According to r2SCAN+rVV10, the reaction Si2Cl6(g) → Si2Cl5* + Cl* (dissociative adsorption; Si2Cl5 goes to the Si rest atom and Cl to the Si adatom) at an adatom and the nearest rest atom (bare Si and bare Si) on clean Si(111)-(2×2) adatom reconstruction (1.54 nm² surface cell) has a d_Si-Si (new bond, final state) of 2.36 Å and a length of the newly formed Cl-Si bond in the product of 2.07 Å. At the r2SCAN+rVV10 level, the reaction SiH4(g) → SiH3* + H* (dissociative adsorption) at the two atoms of one dimer (bare Si and bare Si) on otherwise H-covered 3C-SiC(001)-2×1 (1.52 nm² cell) shows a d_Si-Si (new bond, final state) of 2.37 Å and a length of the newly formed H-Si bond in the product of 1.49 Å.